First-principles data

Crystal	Space group	Method	Result
CuNi6Ti	P4/mmm	r²SCAN	spin polarisation of the current, negative for the minority spin -4 %; lowest plasma frequency of any direction 3.77 eV; highest plasma frequency of any direction 4.14 eV; resistivity times mean free path 10.8 10⁻¹⁶ Ω m²; resistivity times mean free path, along the best axis 9.2 10⁻¹⁶ Ω m²; resistivity times mean free path, along the worst axis 11.8 10⁻¹⁶ Ω m²
silver bismuth telluride (AgBiTe2)	R-3m	r2SCAN+rVV10	spin polarisation of the current, negative for the minority spin 0.00 %; root-mean-square Fermi velocity 2.86 10⁵ m/s; lowest plasma frequency of any direction 0.38 eV; resistivity times mean free path, along the best axis 917.8 10⁻¹⁶ Ω m²; plasma frequency along a 0.38 eV; plasma frequency along b 0.38 eV
antiperovskite TlY3C	-	r²SCAN	spin polarisation of the current, negative for the minority spin 0.00 %; lowest plasma frequency of any direction 0.59 eV; highest plasma frequency of any direction 0.59 eV; resistivity times mean free path 380.9 10⁻¹⁶ Ω m²; resistivity times mean free path, along the best axis 380.9 10⁻¹⁶ Ω m²; resistivity times mean free path, along the worst axis 380.9 10⁻¹⁶ Ω m²
Ca3Li2N6	P63/mcm	r²SCAN	spin polarisation of the current, negative for the minority spin 18 %; lowest plasma frequency of any direction 1.40 eV; highest plasma frequency of any direction 4.11 eV; resistivity times mean free path 29.3 10⁻¹⁶ Ω m²; resistivity times mean free path, along the best axis 12.9 10⁻¹⁶ Ω m²; resistivity times mean free path, along the worst axis 93.7 10⁻¹⁶ Ω m²
Ni5Ge	Cmme	r²SCAN	spin polarisation of the current, negative for the minority spin 0.00 %; lowest plasma frequency of any direction 1.98 eV; highest plasma frequency of any direction 2.97 eV; resistivity times mean free path 14.5 10⁻¹⁶ Ω m²; resistivity times mean free path, along the best axis 11.2 10⁻¹⁶ Ω m²; resistivity times mean free path, along the worst axis 24.3 10⁻¹⁶ Ω m²
IrBaSi	P4/nmm	r²SCAN	spin polarisation of the current, negative for the minority spin 0.00 %; lowest plasma frequency of any direction 2.90 eV; highest plasma frequency of any direction 3.18 eV; resistivity times mean free path 21.5 10⁻¹⁶ Ω m²; resistivity times mean free path, along the best axis 17.7 10⁻¹⁶ Ω m²; resistivity times mean free path, along the worst axis 24.1 10⁻¹⁶ Ω m²
Pb3Au	I-42m	r²SCAN	spin polarisation of the current, negative for the minority spin 0.00 %; lowest plasma frequency of any direction 3.38 eV; highest plasma frequency of any direction 4.71 eV; resistivity times mean free path 20.9 10⁻¹⁶ Ω m²; resistivity times mean free path, along the best axis 15.2 10⁻¹⁶ Ω m²; resistivity times mean free path, along the worst axis 25.7 10⁻¹⁶ Ω m²
SrK3	Pm-3m	r²SCAN	spin polarisation of the current, negative for the minority spin 0.00 %; lowest plasma frequency of any direction 4.06 eV; highest plasma frequency of any direction 4.06 eV; resistivity times mean free path 21.3 10⁻¹⁶ Ω m²; resistivity times mean free path, along the best axis 21.3 10⁻¹⁶ Ω m²; resistivity times mean free path, along the worst axis 21.3 10⁻¹⁶ Ω m²